Simulation summary

CH2CO(ads) → CH2C(ads) + O(ads) on NiSi(010) (Ni/Si termination, b < a < c); optB88-vdW//rev-vdW-DF2 (remark: the same calculation in rev-vdW-DF2 missed its lab check); activation energy (E_a) relative to the adsorbed reactant state 1.46 eV; TS energy vs. gas-phase reactant -1.06 eV
a-InGaZnO (In:Ga:Zn = 2:1:2), Zn atom (bonded to 4 O; 2.40 Å from the defect) at an O vacancy holding two H (charge +2; as one H on metal and a hydroxyl; the missing O was bonded to 3 In and 1 Zn; nearest metals Zn at 1.9 Å, In at 2.1 Å, In at 2.2 Å, Ga at 3.7 Å and In at 3.8 Å); r2SCAN meta-GGA (remark: such values missed their lab check; a learned potential made the glass; the sign means little, as η is near 1); ⁶⁷Zn quadrupolar coupling constant C_Q 4.7 MHz; η_Q 0.92
surface reaction CH3OH(ads) → CH2OH(ads) + H(ads) on Cp-covered Ir(211) (1.6 Cp nm⁻²), surface cell area 1.82 nm²; r2SCAN+rVV10//rev-vdW-DF2 (remark: the same calculation in rev-vdW-DF2 missed its lab check on clean surfaces' barriers); activation energy (E_a) relative to the adsorbed reactant state 0.47 eV; reverse reaction barrier with respect to separately adsorbed products 1.34 eV; TS energy vs. gas-phase reactant -0.51 eV
a-InGaZnO (In:Ga:Zn = 1:3:6), Zn atom (bonded to 4 O; 3.16 Å from the defect) at an O vacancy with one H 2.5 Å away (charge -1; as H on metal; the missing O was bonded to 1 Ga and 2 Zn; the metals nearest to the vacant site are Zn at 1.3 Å, Ga at 1.7 Å, Ga at 2.8 Å, Zn at 2.9 Å and Zn at 3.4 Å); r2SCAN meta-GGA (remark: such values missed their lab check; a learned potential made the glass; metals trap two of the electrons, and in HSE06 such forms are almost never as stable as charge +1); ⁶⁷Zn quadrupolar coupling constant C_Q -19.4 MHz; η_Q 0.36
gaseous Ru(allyl)Br(CO), name: (allyl)bromo(carbonyl)ruthenium; binary-encounter-Bethe (BEB) theory on G0W0 levels//ωB97X-D3(BJ) (remark: not checked against measurements); total electron impact ionisation cross-section at 10 eV 0.449 Å²; total electron impact ionisation cross-section at 12 eV 1.84 Å²; total electron impact ionisation cross-section at 15 eV 4.40 Å²; total electron impact ionisation cross-section at 20 eV 8.88 Å²; total electron impact ionisation cross-section at 30 eV 15.2 Å²; total electron impact ionisation cross-section at 50 eV 20.3 Å²
A-lanthanum(III) oxide, V_La-N_O, charge +4, at a 4-fold site of O, C1 symmetry, local vibrational mode: the 3rd highest of 6, mostly of atoms other than the defect's N; r2SCAN meta-GGA; normalized kinetic energy distribution (KED) weight in the mode for a neighboring O atom 1.28 Å away from the defect's N 0.42; proportion of the vibrational mode's kinetic energy carried by an O neighbour 1.24 Å away from the N of the defect (greater share of 2 such neighbours) 0.28; KE(O)/KE(mode) for O at 1.24 Å from defect N (lower ratio of 2 such atoms) 0.28; fractional contribution of the defect's nitrogen atom to the kinetic energy of the mode 0.03
CHCCHCHCHC* → CCHCHCHC* + CH* on Pt(111); RPBE//rev-vdW-DF2 (remark: not checked against measurements); energy of reaction with all species adsorbed separately -0.38 eV
Hf0.5Zr0.5O2 in space group Pca2₁ (No. 29), (101)-oriented film at 0% epitaxial strain, biaxial, one Hf16Zr16O64 special quasirandom structure, uniform switching through the Pbcm phase, oxygen ions passing through the cation planes; DFT-LDA (remark: not checked against measurements); ferroelectric switching energy barrier 154.7 meV per formula unit; P_s = ΔP/2 along the c axis 66.8 μC cm⁻²
Ge (germanium) (space group Fd-3m), substitutional Al on the Ge site at the 90° Shockley partial dislocation, Burgers vector 1/6⟨112⟩, line along ⟨110⟩, glide plane (111), core structure: glide set, with the single-period reconstruction, one defect per 16.1 Å of line; r2SCAN meta-GGA; nearest-neighbour distance of Al in the bulk, charge state -1 2.45 Å; Lowdin charge of Al, bulk defect in charge state -1 0.14 e
bare (110)-oriented GaAs substrate, etch step *GaF2 + HF(g) → *GaF2-F + H (on 1 As), where F is shared with Ga (HF splitting its H-F bond; once the site has reacted with 2 HF), 1.35 nm² surface cell; r2SCAN+rVV10 (remark: the molecule first splits at other atoms); zero-point correction to the activation barrier (from an intermediate) -0.01 eV; zero-point vibrational energy (ZPVE) contribution to the transition state energy relative to isolated reactants -0.09 eV
the reaction AlH3(N(CH3)3)* → AlH3* + N(CH3)3* on Al-terminated RuAl(100) precovered with 7.4 CO per nm², 1.07 nm² cell; optB88-vdW//rev-vdW-DF2 (remark: the same calculation in rev-vdW-DF2 missed its lab check on clean surfaces' barriers; only an estimate, as no saddle converged); activation energy (E_a) relative to the adsorbed reactant state 1.35 eV; TS energy vs. gas-phase reactant -1.20 eV; TS energy shift, covered minus clean surface, gas-referenced 0.13 eV
the aqueous oxidation of the Si-Ge bond of Si(OH)2F-GeH3 (a cluster model of SiGe) by H2O2, 3 further explicit waters, etchant at 1 mol/L, multistep oxidation; ωB97M-V/C-PCM//B3LYP-D4 (remark: this method missed its lab check); G_rel of the reactant complex (RC) at 25 °C, with the infinitely separated reactants set to zero 22.5 kJ mol⁻¹; ΔG_IM relative to the sum of the isolated reactants (adduct intermediate, T = 25 °C) 58.2 kJ mol⁻¹; ΔG(TS2) vs. separated reactants (Ge–O forming, Si–Ge and O–O breaking, H transfer, 25 °C) 88.6 kJ mol⁻¹; G_rel of the product complex (25 °C, reference: infinitely separated reactants) -458.1 kJ mol⁻¹
zinc-blende indium monophosphide, V_P-Sn_In, charge +1, spin 1/2, about Cs symmetry, nucleus: In with 4 P at 2.55 to 2.58 Å, 4.22 Å from the atom with the most spin, mean of 2 alike; HSE06 hybrid DFT (remark: this charge is never the stable one; the isotropic part lacks core polarization); A(¹¹⁵In) principal value (smallest in magnitude) 79.8 MHz; A(¹¹⁵In) principal value (second largest in magnitude) 81.1 MHz; largest-magnitude principal value of the ¹¹⁵In hyperfine tensor 96.5 MHz
(2×1)-reconstructed silicon (100) surface with one chlorine atom bonded to each dimer atom, one impact of a neutral 50 eV Ar atom, incident at 55° from the normal, on a line that passes 0.91 Å from Cl 1.9 Å above the top and 1.65 Å from Si 1.2 Å below the top, slab at 0 K; RPBE molecular dynamics (remark: not checked against measurements; one trajectory, not a mean); max. Ar depth relative to the highest host atom (positive below, negative above) 0.52 Å; largest energy transferred to a single slab atom 18.21 eV
BN (space group F-43m), C on B's site next to Mg on B's site, charge +1, spin 1/2, about Cs symmetry, nucleus: B with 4 N at 1.53 to 1.57 Å, 1.53 Å from the atom with the most spin, mean of 2 alike; DD-PBE0 on HSE06 geometries; a_iso(¹¹B) -17.4 MHz; axial part b of the boron-11 hyperfine tensor (where A∥ = a + 2b) 1.62 MHz; boron-11 quadrupole coupling constant (QCC) 0.40 MHz; spin density integrated over the atom's Voronoi cell -0.004 electrons
aqueous conversion of [Y(C2O4)(OH)(H2O)5] (dodecahedral, singlet, ligand bound by 2 carboxyl O) to [Y(C2O4)(OH)(H2O)4] (pentagonal bipyramidal, singlet, ligand bound by 2 carboxyl O), balanced by liquid water; ligand, in any protonation state: oxalate; LC-ωPBE-D3(BJ)/SMD//B3LYP-D4 with no outer waters (remark: not checked against measurements); standard-state Gibbs free energy change (25 °C) -13.9 kJ mol⁻¹
SiH4 adsorbed on Ru/Si-terminated CsCl-type RuSi(110) precovered with 6.2 CO per nm², surface cell area 0.97 nm²; rev-vdW-DF2 (remark: this method missed its lab check on clean surfaces; it may split as it lands; an adsorbed state may be short-lived); change in adsorption energy relative to the clean surface (positive = weaker binding) 0.61 eV
In-Ga-O in the amorphous phase (In:Ga at. ratio 2:1), interstitial H (charge -1; with two electrons trapped on metals); r2SCAN meta-GGA (remark: not checked against measurements; a learned potential made the glass; with the core hole its sign may differ; most sites may ionize in a larger cell; some sites aren't minima in HSE06; some sites include a lasting rearrangement of the glass; most sites are probably less stable than at charge +1); scatter (1σ) of the initial-state O 1s binding-energy shift among 33 sites, each averaged over the non-hydroxyl O within 4 Å of the defect, relative to the same atoms without it 0.11 eV
the gas-phase ligand exchange GaF3 + SiH(CH3)3 → GaHF2 + SiF(CH3)3; ωB97M-V//ωB97X-D3(BJ) (remark: not checked against measurements); molar reaction enthalpy Δ_rH at T = 298 K -105.7 kJ mol⁻¹; Gibbs free energy of reaction at 100 °C and 1 bar -108.0 kJ mol⁻¹; Gibbs free energy of reaction at 200 °C and 1 bar -108.7 kJ mol⁻¹; Gibbs free energy of reaction at 300 °C and 1 bar -109.4 kJ mol⁻¹; Gibbs free energy of reaction at 400 °C and 1 bar -110.2 kJ mol⁻¹
a single Bi adatom on bare CoSi2(111), ending in a Si-Co-Si trilayer, unreacted with the surface; r2SCAN+rVV10 (remark: this method missed its lab check); adsorption energy relative to the isolated gas-phase atom (positive = exothermic) 3.80 eV
MgO (space group Fm-3m), B on Mg's site next to N on O's site, charge 0, atom: B with 1 N at 1.41 Å, 2 O at 1.47 Å and 3 Mg at 2.35 to 2.45 Å, part of the defect; r2SCAN meta-GGA; QTAIM atomic charge of B in the ground state 2.24 e
pristine Ru(0001) slab, band of the antisymmetric N-C stretch of CH3 bonded to N (mixed with the rock of CH3 bonded to N; one mode per cell) at the reacting site before the step SiMe3* → SiMe2* + Me* (earlier: SiMe3(NMe2) dissociates at its bond to NMe2), cell area 1.0 nm²; r2SCAN+rVV10; ⟨d⟩ of the stretching bonds 1.462 Å; longitudinal interatomic force constant (Cartesian IFC) of the bond 18.5 eV/Å²; assigned motion's contribution to the vibrational band 65 %
attack of aqueous F⁻, accompanied by NH4⁺, that breaks the Si–Si bond of the Si cluster model SiH(SiH3)(OH)-SiH3, 3 additional explicit water molecules, 1 M preassociated etchant, associative pathway; ωB97M-V/C-PCM//B3LYP-D4 (remark: this method missed its lab check); G_rel of the reactant complex (RC) at 25 °C, with the infinitely separated reactants set to zero 17.4 kJ mol⁻¹; Gibbs free energy of the first transition state (Si-F bond formation) relative to the separated reactants at 25 °C 37.4 kJ mol⁻¹; ΔG for forming the first intermediate, an adduct, from the separate reactants at 25 °C 30.2 kJ mol⁻¹; Gibbs free energy ΔG at 25 °C of the second transition state, in which the Si–Si bond breaks, referenced to infinitely separated reactants 56.6 kJ mol⁻¹; ΔG(separated reactants → Int2) at 25 °C, with the bond cleaved and a new substituent on the central atom 42.0 kJ mol⁻¹; G_rel of the 3rd TS (H transfer, T = 25 °C, zero at separated reactants) 47.6 kJ mol⁻¹
w-aluminium nitride, N_i-Hf_Al, charge +1, C1 but nearly Cs symmetry, local vibrational mode: the only one, mainly a stretch of N-N; PBEsol at r2SCAN's lattice (remark: the structure changed as it relaxed); harmonic vibrational frequency 1262 cm⁻¹
amorphous HfO2 surface with OH at an areal density of 6.7 nm⁻², surface O atom (bonded to 2 Hf, and to S of the adsorbate; accepting an H bond from O; 2.1 Å below the adsorbate-free surface's top heavy atom) beside adsorbed atomic S, surface coverage 0.84 nm⁻²; r2SCAN+rVV10 (remark: one small patch, and a learned potential made the glass; a bond of the surface opens); min. O-Hf bond distance 2.17 Å; largest bonded O–Hf distance 2.25 Å; length of the O-S bond to the adsorbed species 1.74 Å; H···acceptor distance of the hydrogen bond accepted from O 1.88 Å
H-terminated GaP(001)-(2×2), reaction Ga(CH3)3(g) + H* → Ga(CH3)2* + CH4(g) (exchange with a surface group; the molecule's C atom bonds to the surface group's H atom, and the rest of the molecule stays on the surface) at a surface P atom, 1 H/dimer, cell area 1.18 nm²; transition-state theory on RPBE//r2SCAN+rVV10 (remark: not checked against measurements); log₁₀ of the rate of crossing the barrier from the gas, per free site, in s⁻¹, at p = 1 Torr and T = 400 °C -6.8; log₁₀ of the rate of crossing the barrier from the gas, per free site, in s⁻¹, at p = 1 Torr and T = 550 °C -5.5; log₁₀ of the rate of crossing the barrier from the gas, per free site, in s⁻¹, at p = 1 Torr and T = 700 °C -4.6
GaN (wurtzite), Sr content 8.33% and Hf content 8.33% of cation sites, zero stress, one Ga40Sr4Hf4N48 SQS supercell, best unconstrained minimum-energy path found for switching 48 f.u.; DFT (PBEsol) (remark: not checked against measurements); ferroelectric switching energy barrier 81.6 meV per formula unit
hydroxylated α-Al2O3(1-102), with 4.1 terminal OH and 4.1 bridging OH per nm², after replacing 8.2 OH per nm² by F, 1.22 nm² surface cell; r2SCAN+rVV10 (remark: a rebuilt layer, which a real surface needn't reach; from a provisional projection; the starting surface has a lower form); mean Al–O back-bond ICOHP on the unmodified surface (bonds that stay intact, surface Al later lifted and bonded to 3 added F) -4.45 eV; post-modification average ICOHP of the intact back-bonds to O from a raised surface Al coordinated to 3 added F -6.30 eV
gas-phase dissociative electron attachment e⁻ + SiEt3Cl → SiEt3⁻ + Cl; CCSD(T)//ωB97X-D3(BJ) (remark: not checked against measurements); thermodynamic threshold (T = 0 K) 4.01 eV
S substituting for Si at the coincidence interface of tetragonal MoSi2(110) with TiN(001), one solute atom per 1.06 nm², matched at 6:12 surface cells, rotated by 1.7°, TiN strained by 2.7% and -3.8%; DFT (PBEsol) (remark: the same calculation in r2SCAN missed its lab check; an idealized interface, with no sites tried inside the TiN); Rice-Wang ΔW_sep per solute, solute retained on the cleaved MoSi2 surface (< 0 embrittling) -0.62 eV
β-yttrium(III) fluoride, Br_F center, Wyckoff position 4c, coordinated by 3 Y and 8 F at 2.63 Å on average; r2SCAN meta-GGA; μ_Br in the PAW sphere at defect charge state q = +1 0.56 μ_B; μ_Br in the PAW sphere at defect charge state q = -3 0.00 μ_B
molecule of O2 occupying an interstice in an amorphous oxide of Ga and Zn in the atomic ratio 1:1; HSE06 (relaxed in HSE06) (remark: a learned potential made the glass; not checked against measurements, and a related check on crystals missed); site-to-site spread (1σ) in the 0/-2 transition level for sites next to voids 0.13 eV; site-to-site spread (1σ) in the 0/-1 transition level for sites next to voids 0.25 eV; site-to-site spread (1σ) in the -1/-2 transition level for sites next to voids 0.29 eV